{"formula": "tetragonal TiAl3", "sg": "I4/mmm", "case": "interstitial argon atom, most stable site, Ar takes a site of Al and pushes that atom out, Ar next to 4 Ti and 8 Al, host Al displaced off the lattice sites, Ar taken from Ar gas", "xc": "r2SCAN", "remark": "not checked against measurements; the lowest interstitial has a host atom off its site, which may take a high barrier to reach; in the undisturbed crystal it would dissolve less, bind to vacancies much more strongly and perhaps move faster", "heat of solution without zero-point correction [eV]": 8.40, "zero-point-corrected energy of solution ΔE_sol [eV]": 8.43}
{"formula": "amorphous Sc2O3", "case": "one Ne atom, at one cell's lowest site, centred 1.94 Å from the nearest atom of the undisturbed glass, closest contact Ne to O 2.42 Å", "xc": "rev-vdW-DF2 on r2SCAN+rVV10 geometries", "remark": "not checked against measurements; a learned potential made the glass; bonds of the glass change", "gas insertion energy E_ins (w.r.t. the free gas, negative for binding) [eV]": 0.93}